Within r2SCAN-L, rhombohedral TiNbC2 [R-3m] is found to have a ΔE_f of -0.86 eV/atom.

tetragonal MgPt2In [P4/mmm] was studied in DFT (PBEsol), where its ΔE_f equals -0.63 eV/atom.

Within mBEEF, tetragonal GePb4C4Sn [I-4] is found to have a ΔE_f of 1.13 eV/atom.

When Nb2C (Co2N type) is measured, the formation enthalpy is -44.5 kcal/mol, or -0.643 eV/atom (298 K). trigonal Nb2C [P-3m1] was studied in MS1, where its ΔE_f equals -0.51 eV/atom.